DFT results

Task: estimate the HSE06 result for Zn-site Ni (Ni_Zn) in zinc blende ZnTe (energetically preferred configuration in each charge state) (remark: not checked against measurements).
Answer: hydrostatic strain-induced shift in formation energy for charge state q = 0 at ΔV/V = -1.5% -16 meV, hydrostatic strain-induced shift in formation energy for charge state q = 0 at ΔV/V = +1.5% 16 meV, strain-induced change in formation energy of the defect in charge state 0, most favourable orientation, (001) biaxial strain of -2% -36 meV, strain-induced change in formation energy of the defect in charge state 0, most favourable orientation, (001) biaxial strain of +2% -6 meV, change in defect formation energy at -1% strain under uniaxial stress along [110] for charge state 0, most favorable orientation -14 meV and change in defect formation energy at +1% strain under uniaxial stress along [110] for charge state 0, most favorable orientation -14 meV

Task: estimate the HSE06 result for the Ga–vacancy pair (Ga_Ge–Va_Ge) in diamond-cubic Ge in Fd-3m (energetically preferred configuration in each charge state).
Answer: variation in defect formation energy with Fermi level at the top of the valence band, charge state -2, isotropic volume change of -1.5% -100 meV, variation in defect formation energy with Fermi level at the top of the valence band, charge state -2, isotropic volume change of +1.5% 75 meV, formation energy shift for q = -2 at EF = EV under +2% in-plane biaxial strain on (001), energetically preferred orientation -347 meV, strain-induced shift in formation energy for the lowest-energy defect orientation, uniaxial stress along [110], -1% strain, q = -2, EF = E_VBM -210 meV and strain-induced shift in formation energy for the lowest-energy defect orientation, uniaxial stress along [110], +1% strain, q = -2, EF = E_VBM -120 meV

Q: What does HSE06 give for Y-site Al paired with O-site F (Al_Y–F_O) in cubic Y2O3 (energetically preferred configuration in each charge state) (remark: the supercell may bias an open shell's anisotropy; not checked against measurements)?
A: The hydrostatic strain-induced shift in formation energy for charge state q = 0 at ΔV/V = -1.5% is -147 meV, the strain-induced change in formation energy of the defect in charge state 0, most favourable orientation, (001) biaxial strain of -2% is -225 meV, the change in defect formation energy at -1% strain under uniaxial stress along [110] for charge state 0, most favorable orientation is -64 meV and the change in defect formation energy at +1% strain under uniaxial stress along [110] for charge state 0, most favorable orientation is 11 meV.

Q: What does HSE06 give for Sc-site Al paired with O-site F (Al_Sc–F_O) in cubic Sc2O3 in Ia-3 (energetically preferred configuration in each charge state) (remark: not checked against measurements)?
A: The variation in defect formation energy with Fermi level at the top of the valence band, charge state -1, isotropic volume change of -1.5% is -48 meV, the variation in defect formation energy with Fermi level at the top of the valence band, charge state -1, isotropic volume change of +1.5% is 38 meV, the formation energy shift for q = -1 at EF = EV under -2% in-plane biaxial strain on (001), energetically preferred orientation is -165 meV, the formation energy shift for q = -1 at EF = EV under +2% in-plane biaxial strain on (001), energetically preferred orientation is -72 meV, the strain-induced shift in formation energy for the lowest-energy defect orientation, uniaxial stress along [110], -1% strain, q = -1, EF = E_VBM is -63 meV and the strain-induced shift in formation energy for the lowest-energy defect orientation, uniaxial stress along [110], +1% strain, q = -1, EF = E_VBM is -33 meV.

Q: What does HSE06 give for Zr-site La paired with Zr-site Y (La_Zr–Y_Zr) in Hf1 O4 Zr1 in Pc (ordered phase of the alloy, minimum-energy defect configuration at each q) (remark: not checked against measurements)?
A: The hydrostatic strain-induced shift in formation energy for charge state q = 0 at ΔV/V = -1.5% is 401 meV, the hydrostatic strain-induced shift in formation energy for charge state q = 0 at ΔV/V = +1.5% is -390 meV, the E_form(ε_biax = -2%) − E_form(ε_biax = 0), (001) plane, q = 0 is 647 meV, the E_form(ε_biax = +2%) − E_form(ε_biax = 0), (001) plane, q = 0 is -607 meV, the ΔEf (q = 0) at -1% strain under uniaxial stress along [100] is 14 meV and the ΔEf (q = 0) at +1% strain under uniaxial stress along [100] is -12 meV.

Q: What does HSE06 give for Ge on Si's site next to Mg on Si's site in α-quartz SiO2 in P3221 (in its lowest form at each charge) (remark: not checked against measurements)?
A: The variation in defect formation energy with Fermi level at the top of the valence band, charge state -2, isotropic volume change of -1.5% is 53 meV, the variation in defect formation energy with Fermi level at the top of the valence band, charge state -2, isotropic volume change of +1.5% is -54 meV, the ΔE_form (-2% biaxial strain, (001) plane, q = -2, EF at VBM) is 164 meV, the ΔE_form (+2% biaxial strain, (001) plane, q = -2, EF at VBM) is -189 meV, the strain-induced shift in formation energy for the lowest-energy defect orientation, uniaxial stress along [100], -1% strain, q = -2, EF = E_VBM is 10 meV and the strain-induced shift in formation energy for the lowest-energy defect orientation, uniaxial stress along [100], +1% strain, q = -2, EF = E_VBM is -85 meV.

Q: What does HSE06 give for an Au substitutional paired with a C substitutional (Au_Si–C_Si) in Si-I (energetically preferred configuration in each charge state) (remark: the spin is unsure)?
A: The variation in defect formation energy with Fermi level at the top of the valence band, charge state -1, isotropic volume change of -1.5% is -204 meV, the variation in defect formation energy with Fermi level at the top of the valence band, charge state -1, isotropic volume change of +1.5% is 195 meV, the formation energy shift for q = -1 at EF = EV under -2% in-plane biaxial strain on (001), energetically preferred orientation is -475 meV, the formation energy shift for q = -1 at EF = EV under +2% in-plane biaxial strain on (001), energetically preferred orientation is 130 meV, the strain-induced shift in formation energy for the lowest-energy defect orientation, uniaxial stress along [110], -1% strain, q = -1, EF = E_VBM is -197 meV and the strain-induced shift in formation energy for the lowest-energy defect orientation, uniaxial stress along [110], +1% strain, q = -1, EF = E_VBM is -7 meV.

Q: What does HSE06 give for Ga-site Be paired with Ga-site Ti (Be_Ga–Ti_Ga) in monoclinic Ga2O3 (energetically preferred configuration in each charge state) (remark: not checked against measurements)?
A: The hydrostatic strain-induced shift in formation energy for charge state q = 0 at ΔV/V = -1.5% is -117 meV, the hydrostatic strain-induced shift in formation energy for charge state q = 0 at ΔV/V = +1.5% is 107 meV, the E_form(ε_biax = -2%) − E_form(ε_biax = 0), (001) plane, q = 0 is -264 meV, the E_form(ε_biax = +2%) − E_form(ε_biax = 0), (001) plane, q = 0 is 244 meV, the ΔEf (q = 0) at -1% strain under uniaxial stress along [100] is -19 meV and the ΔEf (q = 0) at +1% strain under uniaxial stress along [100] is 19 meV.

Task: estimate the HSE06 result for an Al substitutional paired with a native C interstitial (Al_C–C_i) in cubic diamond (C) (energetically preferred configuration in each charge state).
Answer: hydrostatic strain-induced shift in formation energy for charge state q = 0 at ΔV/V = -1.5% 839 meV, hydrostatic strain-induced shift in formation energy for charge state q = 0 at ΔV/V = +1.5% -820 meV, strain-induced change in formation energy of the defect in charge state 0, most favourable orientation, (001) biaxial strain of -2% 1413 meV, strain-induced change in formation energy of the defect in charge state 0, most favourable orientation, (001) biaxial strain of +2% -2482 meV, change in defect formation energy at -1% strain under uniaxial stress along [110] for charge state 0, most favorable orientation 291 meV and change in defect formation energy at +1% strain under uniaxial stress along [110] for charge state 0, most favorable orientation -662 meV

Task: estimate the HSE06 result for Te-site P (P_Te) in cubic CdTe (energetically preferred configuration in each charge state) (remark: not checked against measurements).
Answer: variation in defect formation energy with Fermi level at the top of the valence band, charge state -1, isotropic volume change of -1.5% -89 meV, variation in defect formation energy with Fermi level at the top of the valence band, charge state -1, isotropic volume change of +1.5% 84 meV, ΔE_form (-2% biaxial strain, (001) plane, q = -1, EF at VBM) -137 meV, ΔE_form (+2% biaxial strain, (001) plane, q = -1, EF at VBM) -11 meV, strain-induced shift in formation energy for charge state q = -1 with EF at the valence band maximum, uniaxial stress along [110], ε = -1% -60 meV and strain-induced shift in formation energy for charge state q = -1 with EF at the valence band maximum, uniaxial stress along [110], ε = +1% -4 meV

Q: What does HSE06 give for O-site F paired with Al-site Ga (F_O–Ga_Al) in θ-Al2O3 (energetically preferred configuration in each charge state) (remark: the pair may not be bound; not checked against measurements)?
A: The variation in defect formation energy with Fermi level at the top of the valence band, charge state +1, isotropic volume change of -1.5% is 73 meV, the variation in defect formation energy with Fermi level at the top of the valence band, charge state +1, isotropic volume change of +1.5% is -74 meV, the ΔE_form (-2% biaxial strain, (001) plane, q = +1, EF at VBM) is 137 meV, the ΔE_form (+2% biaxial strain, (001) plane, q = +1, EF at VBM) is -146 meV, the strain-induced shift in formation energy for charge state q = +1 with EF at the valence band maximum, uniaxial stress along [100], ε = -1% is 10 meV and the strain-induced shift in formation energy for charge state q = +1 with EF at the valence band maximum, uniaxial stress along [100], ε = +1% is -12 meV.

Task: estimate the HSE06 result for Si-site Ga paired with Si-site Mg (Ga_Si–Mg_Si) in 4H-SiC (energetically preferred configuration in each charge state) (remark: the pair may not be bound; not checked against measurements).
Answer: variation in defect formation energy with Fermi level at the top of the valence band, charge state -2, isotropic volume change of -1.5% 274 meV, variation in defect formation energy with Fermi level at the top of the valence band, charge state -2, isotropic volume change of +1.5% -272 meV, ΔE_form (-2% biaxial strain, (001) plane, q = -2, EF at VBM) 634 meV, ΔE_form (+2% biaxial strain, (001) plane, q = -2, EF at VBM) -984 meV, strain-induced shift in formation energy for the lowest-energy defect orientation, uniaxial stress along [100], -1% strain, q = -2, EF = E_VBM 17 meV and strain-induced shift in formation energy for the lowest-energy defect orientation, uniaxial stress along [100], +1% strain, q = -2, EF = E_VBM -238 meV

Q: What does HSE06 give for Ga-site Cd paired with a vacant P site (Cd_Ga–Va_P) in zinc blende GaP (energetically preferred configuration in each charge state) (remark: not checked against measurements)?
A: The variation in defect formation energy with Fermi level at the top of the valence band, charge state -1, isotropic volume change of -1.5% is -108 meV, the variation in defect formation energy with Fermi level at the top of the valence band, charge state -1, isotropic volume change of +1.5% is 89 meV, the formation energy shift for q = -1 at EF = EV under -2% in-plane biaxial strain on (001), energetically preferred orientation is -423 meV, the strain-induced shift in formation energy for the lowest-energy defect orientation, uniaxial stress along [110], -1% strain, q = -1, EF = E_VBM is -135 meV and the strain-induced shift in formation energy for the lowest-energy defect orientation, uniaxial stress along [110], +1% strain, q = -1, EF = E_VBM is -62 meV.

Q: What does HSE06 give for Si on Al's site next to a vacancy of Al in zinc-blende AlAs in F-43m (in its lowest form at each charge) (remark: the spin is unsure; not checked against measurements)?
A: The hydrostatic strain-induced shift in formation energy for charge state q = 0 at ΔV/V = -1.5% is -101 meV, the hydrostatic strain-induced shift in formation energy for charge state q = 0 at ΔV/V = +1.5% is 78 meV, the strain-induced change in formation energy of the defect in charge state 0, most favourable orientation, (001) biaxial strain of -2% is -257 meV, the strain-induced change in formation energy of the defect in charge state 0, most favourable orientation, (001) biaxial strain of +2% is 10 meV, the change in defect formation energy at -1% strain under uniaxial stress along [110] for charge state 0, most favorable orientation is -57 meV and the change in defect formation energy at +1% strain under uniaxial stress along [110] for charge state 0, most favorable orientation is -19 meV.

Task: estimate the HSE06 result for Hf-site Mg paired with Hf-site Ta (Mg_Hf–Ta_Hf) in Hf1 O2 in Pca21 (energetically preferred configuration in each charge state) (remark: the supercell may bias an open shell's anisotropy; not checked against measurements).
Answer: variation in defect formation energy with Fermi level at the top of the valence band, charge state -2, isotropic volume change of -1.5% 26 meV, variation in defect formation energy with Fermi level at the top of the valence band, charge state -2, isotropic volume change of +1.5% -33 meV, ΔE_form (-2% biaxial strain, (001) plane, q = -2, EF at VBM) -103 meV, ΔE_form (+2% biaxial strain, (001) plane, q = -2, EF at VBM) -44 meV, strain-induced shift in formation energy for charge state q = -2 with EF at the valence band maximum, uniaxial stress along [100], ε = -1% -52 meV and strain-induced shift in formation energy for charge state q = -2 with EF at the valence band maximum, uniaxial stress along [100], ε = +1% 39 meV

Q: What does HSE06 give for Te on Sb's site in zinc-blende GaSb in F-43m (in its lowest form at each charge) (remark: not checked against measurements)?
A: The variation in defect formation energy with Fermi level at the top of the valence band, charge state +1, isotropic volume change of -1.5% is 31 meV, the variation in defect formation energy with Fermi level at the top of the valence band, charge state +1, isotropic volume change of +1.5% is -30 meV, the ΔE_form (-2% biaxial strain, (001) plane, q = +1, EF at VBM) is 127 meV, the ΔE_form (+2% biaxial strain, (001) plane, q = +1, EF at VBM) is 92 meV, the strain-induced shift in formation energy for charge state q = +1 with EF at the valence band maximum, uniaxial stress along [110], ε = -1% is 72 meV and the strain-induced shift in formation energy for charge state q = +1 with EF at the valence band maximum, uniaxial stress along [110], ε = +1% is 22 meV.